Computed values

When a lone Mo adatom on the Co-alloyed Cu(111) surface, with Co in 25% of top-layer sites is calculated with DFT-PBEsol (remark: functionals disagree on its spin; the added element's arrangement is assumed), the energy change on exchange with a surface atom is -1.197 eV.
When a single Ag adatom on Al(110) is calculated with r2SCAN+rVV10, the energy change on exchange with a surface atom is -0.151 eV.